DFT results

Q: What does ωB97M-V//ωB97X-D3(BJ) give for O⁺ fragment ion production via e⁻ + COBr₂ → CBr₂ + O⁺ + 2e⁻ in the gas phase (remark: not checked against measurements; unsure, as CCSD(T) disagrees)?
A: The Eth (thermochemical, 0 K) is 21.09 eV.

Q: What does r2SCAN on HSE06 geometries give for a vacant N site adjacent to Fe substituting for Ga in wurtzite GaN (#186) (charge +2, spin 2, about Cs symmetry, nucleus: Ga with 4 N at 1.94 to 1.96 Å, 3.2 Å from the atom with the most spin, mean of 2 alike) (remark: the sign means little, as η is near 1)?
A: The nuclear quadrupole coupling constant (NQCC) of gallium-69 is 5.14 MHz.

Task: estimate the r2SCAN+rVV10 result for a Si dangling bond (backed by three Si, a centre of the Pb family) near the interface of SiO₂/Si(110) (0.7 Å into the Si from interface 2, total charge 0, reaction: Si• + HF → Si-F + H) (remark: one path at one site in one model; the released atom ends up bonded, not free; an end point may not be fully relaxed; more than one step, with one saddle converged; the path dips below its start; not checked against measurements).
Answer: activation energy of the forward reaction 0.68 eV

Task: estimate the transition-state theory on ωB97M-V//r2SCAN+rVV10 with a CCSD(T) cluster correction result for the etch step (*N)SiF3 + HCOOH(g) → *NH + SiF3(OCHO)(g) (HCOOH breaking the last Si-N back bond; once the site has reacted with 2 HF) on β-Si₃N₄(0001) terminated with 6.0 NH₂/nm² and 6.0 NH/nm² (surface unit cell of 1.50 nm²) (remark: r2SCAN+rVV10 missed its lab check on barriers).
Answer: common logarithm of the reaction frequency per free site in s⁻¹ at 25 °C, gas supplied at 1 Torr -5.2, common logarithm of the reaction frequency per free site in s⁻¹ at 250 °C, gas supplied at 1 Torr -3.0, common logarithm of the reaction frequency per free site in s⁻¹ at 600 °C, gas supplied at 1 Torr -1.7, log10 of the unimolecular rate constant in s⁻¹ at 25 °C, adsorbed state to transition state -4.9, log10 of the unimolecular rate constant in s⁻¹ at 250 °C, adsorbed state to transition state 1.9 and log10 of the unimolecular rate constant in s⁻¹ at 600 °C, adsorbed state to transition state 5.6

Q: What does r2SCAN-D4//ωB97X-D3(BJ) give for the gas-phase dissociative ionization e⁻ + Zr(iPr)(OMe)3 → Zr(OMe)3⁺ + iPr + 2 e⁻ (remark: not checked against measurements)?
A: The Eth (thermochemical, 0 K) is 8.27 eV.

Q: What does PBEsol on HSE06 geometries give for N substituting for O adjacent to Mg substituting for Si in low quartz (SiO₂) (charge +1, spin 1, about C1 symmetry, nucleus: O with 2 Si at 1.60 to 1.64 Å, 2.82 Å from the atom with the most spin)?
A: The isotropic part of the ¹⁷O hyperfine tensor is -4.56 MHz, the ¹⁷O axial hyperfine parameter b with A∥ = a + 2b is -0.90 MHz, the oxygen-17 quadrupole coupling constant (QCC) is -5.86 MHz and the spin density integrated over the atom's Voronoi cell is 0.012 electrons.

Task: estimate the LDA result for rutile TiO2 with 1 Ba for Ti and 2 Ta for Ti in 16 formula units (lowest arrangement found, stress-free, space group P1, the ideal rutile cell's axes a ≤ b) (remark: the same calculation in PBEsol on the r2SCAN+rVV10 structure missed its lab check; the rutile cell is partly reconstructed; the rutile cell can't hold a distortion that may lower it).
Answer: electronic contribution to the permittivity along a 6.75, ε∞ along b 6.86 and ε∞ along c 7.76

Q: What does r2SCAN+rVV10//rev-vdW-DF2 give for the dissociation of adsorbed Si₃H₈ into adsorbed SiH₃SiH₂ and SiH₃ on Si-terminated C49 TiSi₂(021) (lattice parameters a < c < b) (remark: the same calculation in rev-vdW-DF2 missed its lab check; an adsorbate has partly split; further bonds break past the saddle)?
A: The energy barrier for the surface reaction from the adsorbed initial state is 0.20 eV.